{"compound": "Mg4RhAg", "space_group": "P4/mmm, #123", "method": "DFT (r2SCAN)", "enthalpy of formation [eV atom⁻¹]": -0.29}
{"compound": "ordered Cd0.25Zn0.75Se0.25Te0.5S0.25", "space_group": "Pm, #6", "method": "r2SCAN+SOC", "enthalpy of formation [eV atom⁻¹]": -0.67}
{"compound": "CaGeSi", "space_group": "Imma", "method": "rVV10", "remark": "doubtful: it includes the strain energy of another functional's geometry", "enthalpy of formation [eV atom⁻¹]": -0.20}
{"compound": "Li2ZnSnSeTe3", "space_group": "Cm, #8", "method": "hybrid DFT (HSE06)", "enthalpy of formation [eV atom⁻¹]": -0.73}
{"compound": "CdCu3O4", "space_group": "R3m, #160", "method": "TPSS", "remark": "doubtful: it includes the strain energy of another functional's geometry", "enthalpy of formation [eV atom⁻¹]": -0.45}
{"compound": "Cu5Al3", "space_group": "Cmmm", "method": "DFT (PBEsol)", "enthalpy of formation [eV atom⁻¹]": -0.20}
{"compound": "ordered Ba2ZnAs0.5P1.5", "space_group": "Cm, #8", "method": "DFT (r2SCAN)", "enthalpy of formation [eV atom⁻¹]": -1.12}
{"compound": "NaTlSe2", "space_group": "P-6m2, #187", "method": "hybrid DFT (HSE06)", "remark": "doubtful: it includes the strain energy of another functional's geometry", "enthalpy of formation [eV atom⁻¹]": -0.61}